r2SCAN meta-GGA predicts that AgCu2F5 in Cmcm has a m*_DOS (electrons) of 6.6 m0, an effective density of states in the conduction band at room temperature of 4.3e+20 per cm³, a splitting between the lowest CB and the next like-spin CB of 0.01 eV, a m_h of 4.3 m0, a valence-band density-of-states effective mass of 15 m0 and an effective density of states at the valence band edge at room temperature of 1.4e+21 per cm³.

r2SCAN meta-GGA gives trigonal Ac1 Ba1 Np1 O6 in P3̄1c a m*_DOS (electrons) of 48 m0, an effective density of states in the conduction band at room temperature of 8.3e+21 per cm³, a ΔE to next CB of 0.00 eV, a m_h of 2.2 m0, a valence-band density-of-states effective mass of 4.5 m0 and an effective density of states at the valence band edge at room temperature of 2.4e+20 per cm³.

r2SCAN+rVV10 predicts that C3H5ClCu2N4S in C2/c has a m*_DOS (electrons) of 12 m0, an effective density of states in the conduction band at room temperature of 1.1e+21 per cm³, a ΔE to next CB of 0.00 eV, a m_h of 28 m0, a valence-band density-of-states effective mass of 12 m0 and an effective density of states at the valence band edge at room temperature of 1.1e+21 per cm³.

r2SCAN+U predicts that monoclinic Ni1 O3 Pd1 in C2/c has a m*_DOS (electrons) of 4.2 m0, an effective density of states in the conduction band at room temperature of 2.1e+20 per cm³, a splitting between the lowest CB and the next like-spin CB of 0.04 eV, a m_h of 5.0 m0, a valence-band density-of-states effective mass of 6.0 m0 and an effective density of states at the valence band edge at room temperature of 3.7e+20 per cm³.

r2SCAN+U predicts that rhombohedral Ni3 O24 P6 Sb2 V1 in R3 has a m*_DOS (electrons) of 2.8 m0, an effective density of states in the conduction band at room temperature of 1.2e+20 per cm³, a splitting between the lowest CB and the next like-spin CB of 0.67 eV, a m_h of 32 m0, a valence-band density-of-states effective mass of 13 m0 and an effective density of states at the valence band edge at room temperature of 1.2e+21 per cm³.

r2SCAN meta-GGA predicts that α-cadmium(II) sulfate has a m*_DOS (electrons) of 0.44 m0, an effective density of states in the conduction band at room temperature of 7.4e+18 per cm³, a ΔE to next CB of 1.35 eV, a m_h of 4.4 m0, a valence-band density-of-states effective mass of 8.8 m0 and an effective density of states at the valence band edge at room temperature of 6.5e+20 per cm³.

r2SCAN+rVV10 gives Tl2ZrSe3 in P21/m a m*_DOS (electrons) of 2.4 m0, an effective density of states in the conduction band at room temperature of 9.4e+19 per cm³, a ΔE to next CB of 0.16 eV, a m_h of 0.33 m0, a valence-band density-of-states effective mass of 0.46 m0 and an effective density of states at the valence band edge at room temperature of 7.8e+18 per cm³.

r2SCAN+rVV10 gives monoclinic ordered KTe₀.₅Se₁.₅ in P2₁/c a m*_DOS (electrons) of 1.8 m0, an effective density of states in the conduction band at room temperature of 6.1e+19 per cm³, a ΔE to next CB of 0.00 eV, a m_h of 6.7 m0, a valence-band density-of-states effective mass of 4.4 m0 and an effective density of states at the valence band edge at room temperature of 2.3e+20 per cm³.

r2SCAN+rVV10 predicts that C7H6N2O2S in Pna21 has a m*_DOS (electrons) of 2.5 m0, an effective density of states in the conduction band at room temperature of 9.8e+19 per cm³, a ΔE to next CB of 0.00 eV, a m_h of 5.8 m0, a valence-band density-of-states effective mass of 7.8 m0 and an effective density of states at the valence band edge at room temperature of 5.5e+20 per cm³.

r2SCAN meta-GGA predicts that orthorhombic Ga1 In1 S5 Sr2 in Cmc2₁ has a m*_DOS (electrons) of 0.67 m0, an effective density of states in the conduction band at room temperature of 1.4e+19 per cm³, a ΔE to next CB of 0.23 eV, a m_h of 2.1 m0, a valence-band density-of-states effective mass of 2.7 m0 and an effective density of states at the valence band edge at room temperature of 1.1e+20 per cm³.

r2SCAN meta-GGA predicts that orthorhombic Cl1 Cu3 O8 Se2 Y1 in Pmmn has a m*_DOS (electrons) of 2.9 m0, an effective density of states in the conduction band at room temperature of 1.2e+20 per cm³, a splitting between the lowest CB and the next like-spin CB of 0.00 eV, a separation between E_c↑ and E_c↓ of 1.63 eV, a m_h of 2.1 m0 and a valence-band density-of-states effective mass of 1.7 m0.

r2SCAN+rVV10 gives tetragonal niobium(V) oxychloride in P4̄2₁m a m*_DOS (electrons) of 17 m0, an effective density of states in the conduction band at room temperature of 1.8e+21 per cm³, a ΔE to next CB of 0.00 eV, a m_h of 7.4 m0, a valence-band density-of-states effective mass of 17 m0 and an effective density of states at the valence band edge at room temperature of 1.8e+21 per cm³.

r2SCAN meta-GGA gives trigonal Ac2 H2 S1 Te1 in P3̄m1 a m*_DOS (electrons) of 0.36 m0, an effective density of states in the conduction band at room temperature of 5.5e+18 per cm³, a ΔE to next CB of 0.55 eV, a m_h of 2.2 m0, a valence-band density-of-states effective mass of 4.0 m0 and an effective density of states at the valence band edge at room temperature of 2e+20 per cm³.

r2SCAN+U predicts that monoclinic Mg5 Mn1 O6 in C2/m has a m*_DOS (electrons) of 0.36 m0, an effective density of states in the conduction band at room temperature of 5.5e+18 per cm³, a splitting between the lowest CB and the next like-spin CB of 1.22 eV, a m_h of 18 m0, a valence-band density-of-states effective mass of 22 m0 and an effective density of states at the valence band edge at room temperature of 2.5e+21 per cm³.

r2SCAN meta-GGA gives tetragonal F8 Na2 U1 in I4/mmm a m*_DOS (electrons) of 37 m0, an effective density of states in the conduction band at room temperature of 5.7e+21 per cm³, a ΔE to next CB of 0.00 eV, a m_h of 5.3 m0, a valence-band density-of-states effective mass of 5.1 m0 and an effective density of states at the valence band edge at room temperature of 2.9e+20 per cm³.

r2SCAN+rVV10 predicts that hexagonal KSc(C₂O₄)₂·2H₂O in P6₂22 has a m*_DOS (electrons) of 4.2 m0, an effective density of states in the conduction band at room temperature of 2.2e+20 per cm³, a ΔE to next CB of 0.00 eV, a m_h of 13 m0, a valence-band density-of-states effective mass of 12 m0 and an effective density of states at the valence band edge at room temperature of 9.9e+20 per cm³.

r2SCAN+rVV10 gives monoclinic K3 La2 Se6 Tb1 in C2/m a m*_DOS (electrons) of 1.4 m0, an effective density of states in the conduction band at room temperature of 4.4e+19 per cm³, a ΔE to next CB of 0.24 eV, a m_h of 0.98 m0, a valence-band density-of-states effective mass of 1.7 m0 and an effective density of states at the valence band edge at room temperature of 5.7e+19 per cm³.

r2SCAN+rVV10 predicts that C14H12N2O2 in P21/c has a m*_DOS (electrons) of 7.8 m0, an effective density of states in the conduction band at room temperature of 5.5e+20 per cm³, a ΔE to next CB of 0.00 eV, a m_h of 3.0 m0, a valence-band density-of-states effective mass of 2.7 m0 and an effective density of states at the valence band edge at room temperature of 1.1e+20 per cm³.

r2SCAN+rVV10 gives orthorhombic Al1 Ba3 Sb3 in Cmce a m*_DOS (electrons) of 0.59 m0, an effective density of states in the conduction band at room temperature of 1.1e+19 per cm³, a ΔE to next CB of 0.28 eV, a m_h of 0.77 m0, a valence-band density-of-states effective mass of 0.95 m0 and an effective density of states at the valence band edge at room temperature of 2.3e+19 per cm³.

r2SCAN+rVV10 predicts that monoclinic Cs2 S4 Sn1 in C2/m has a m*_DOS (electrons) of 1.3 m0, an effective density of states in the conduction band at room temperature of 3.6e+19 per cm³, a ΔE to next CB of 0.25 eV, a m_h of 1.1 m0, a valence-band density-of-states effective mass of 2.4 m0 and an effective density of states at the valence band edge at room temperature of 9.2e+19 per cm³.

r2SCAN+rVV10 gives trigonal C₈H₅F₃N₂ in P3₂ a m*_DOS (electrons) of 7.5 m0, an effective density of states in the conduction band at room temperature of 5.2e+20 per cm³, a ΔE to next CB of 0.02 eV, a m_h of 6.3 m0, a valence-band density-of-states effective mass of 11 m0 and an effective density of states at the valence band edge at room temperature of 8.6e+20 per cm³.

r2SCAN+rVV10 predicts that Na2ZnGe2Se6 in I4/mcm has a m*_DOS (electrons) of 0.44 m0, an effective density of states in the conduction band at room temperature of 7.4e+18 per cm³, a ΔE to next CB of 0.48 eV, a m_h of 0.83 m0, a valence-band density-of-states effective mass of 2.4 m0 and an effective density of states at the valence band edge at room temperature of 9.6e+19 per cm³.

r2SCAN+rVV10 gives Ba2Bi2Se5 in P-3m1 a m*_DOS (electrons) of 0.38 m0, an effective density of states in the conduction band at room temperature of 5.8e+18 per cm³, a ΔE to next CB of 0.03 eV, a m_h of 0.73 m0, a valence-band density-of-states effective mass of 0.99 m0 and an effective density of states at the valence band edge at room temperature of 2.5e+19 per cm³.

r2SCAN+rVV10 gives rhombohedral At2 Gd2 Ge1 in R3̄m a m*_DOS (electrons) of 1.9 m0, an effective density of states in the conduction band at room temperature of 6.5e+19 per cm³, a splitting between the lowest CB and the next like-spin CB of 0.00 eV, a m_h of 0.99 m0, a valence-band density-of-states effective mass of 1.6 m0 and an effective density of states at the valence band edge at room temperature of 5.1e+19 per cm³.

r2SCAN meta-GGA predicts that orthorhombic Na3 Np1 O4 in Fmmm has a m*_DOS (electrons) of 14 m0, an effective density of states in the conduction band at room temperature of 1.4e+21 per cm³, a splitting between the lowest CB and the next like-spin CB of 0.06 eV, a m_h of 8.8 m0, a valence-band density-of-states effective mass of 13 m0 and an effective density of states at the valence band edge at room temperature of 1.2e+21 per cm³.

r2SCAN meta-GGA gives CaMg30ZnO32 in P4/mmm a m*_DOS (electrons) of 0.37 m0, an effective density of states in the conduction band at room temperature of 5.7e+18 per cm³, a ΔE to next CB of 2.23 eV, a m_h of 5.1 m0, a valence-band density-of-states effective mass of 5.1 m0 and an effective density of states at the valence band edge at room temperature of 2.9e+20 per cm³.

r2SCAN+rVV10 gives monoclinic C₁₀H₁₀BaO₈S₂ in C2/c a m*_DOS (electrons) of 8.8 m0, an effective density of states in the conduction band at room temperature of 6.5e+20 per cm³, a ΔE to next CB of 0.00 eV, a m_h of 5.9 m0, a valence-band density-of-states effective mass of 11 m0 and an effective density of states at the valence band edge at room temperature of 9.4e+20 per cm³.

r2SCAN+U gives monoclinic Ba3 Mo2 O9 Y1 in C2/m a m*_DOS (electrons) of 5.2 m0, an effective density of states in the conduction band at room temperature of 3e+20 per cm³, a splitting between the lowest CB and the next like-spin CB of 0.00 eV, a m_h of 10 m0, a valence-band density-of-states effective mass of 7.7 m0 and an effective density of states at the valence band edge at room temperature of 5.3e+20 per cm³.

r2SCAN meta-GGA gives GaRhO3 in R-3 a m*_DOS (electrons) of 3.2 m0, an effective density of states in the conduction band at room temperature of 1.4e+20 per cm³, a ΔE to next CB of 0.63 eV, a m_h of 6.1 m0, a valence-band density-of-states effective mass of 18 m0 and an effective density of states at the valence band edge at room temperature of 1.9e+21 per cm³.

r2SCAN+U gives monoclinic As1 Ce1 O3 in P2₁/c a m*_DOS (electrons) of 16 m0, an effective density of states in the conduction band at room temperature of 1.6e+21 per cm³, a splitting between the lowest CB and the next like-spin CB of 0.00 eV, a separation between E_c↑ and E_c↓ of 0.49 eV, a valence-band density-of-states effective mass of 15 m0 and an effective density of states at the valence band edge at room temperature of 1.5e+21 per cm³.

r2SCAN+U+rVV10 gives rhombohedral Cl8 Co2 K1 Sb1 in R3̄ a m*_DOS (electrons) of 16 m0, an effective density of states in the conduction band at room temperature of 1.6e+21 per cm³, a splitting between the lowest CB and the next like-spin CB of 0.18 eV, a m_h of 7.2 m0, a valence-band density-of-states effective mass of 11 m0 and an effective density of states at the valence band edge at room temperature of 8.7e+20 per cm³.

r2SCAN+rVV10 gives PbSc2Se4 in Pnma a m*_DOS (electrons) of 1.2 m0, an effective density of states in the conduction band at room temperature of 3.1e+19 per cm³, a ΔE to next CB of 0.00 eV, a m_h of 0.99 m0, a valence-band density-of-states effective mass of 1.1 m0 and an effective density of states at the valence band edge at room temperature of 3e+19 per cm³.